Calculations on monoclinic Ga<sub>2</sub>O<sub>3</sub>(100) grown on tetragonal InGaP<sub>2</sub>(100) [zincblende (110)] with r2SCAN+rVV10 with HSE06 band edges yield a VBO (film relative to the substrate) of -2.47 eV and a CBO (film relative to the substrate) of -0.08 eV.

Calculations on largely disordered AlHf on amorphous Al2O3 with 7 O/nm² between them with r2SCAN with HSE06 band edges (remark: a learned potential made the glass; doubtful) yield a p-type Schottky barrier of 4.938 eV.

Calculations on tetragonal BaZrN<sub>2</sub>(001) grown on TiO<sub>2</sub>(100) (P4<sub>2</sub>/mnm) with r2SCAN+rVV10 with HSE06 band edges yield a VBO (film relative to the substrate) of 2.70 eV and a CBO (film relative to the substrate) of 1.31 eV.

Calculations on PtIn<sub>2</sub>/Ge(110) with r²SCAN yield an areal energy density of the interface of 0.86 J m⁻².

With r2SCAN+rVV10, we obtain for the tetragonal Nb<sub>5</sub>Si<sub>3</sub>(110)/hexagonal NbAu<sub>2</sub>(10-10) interface a work of separation of 4.40 J m⁻², a minimum distance across the interface d<sub>min</sub> of 2.45 Å and a contact potential difference Φ(film) − Φ(substrate) of 0.02 eV.

With r2SCAN with HSE06 band edges, we obtain for PdGe/Cd<sub>2</sub>SeTe(110) (remark: this method failed a lab check: a barrier's change between two contacts on one III–V crystal; this method failed a lab check: a barrier's change between two nitrides or other such compounds on Si or Ge) an n-type Schottky barrier of -0.11 eV and a p-type Schottky barrier of 1.20 eV.

With r2SCAN+rVV10 with HSE06 band edges, we obtain for orthorhombic GeSe(001) grown on cubic CaS(100) a VBO (film relative to the substrate) of 0.81 eV and a CBO (film relative to the substrate) of -1.25 eV.

With r2SCAN+rVV10 with HSE06 band edges, we obtain for P63mc CdS(11-20) on I-42d ZnCN2(110) a VBO (film relative to the substrate) of 0.63 eV and a CBO (film relative to the substrate) of -2.09 eV.